Calculated properties

With PBEsol, we obtain for ZnTiTaSi (Fmmm, #69) a mean Ta–neighbor distance (12 nearest neighbors) of 2.760 Å.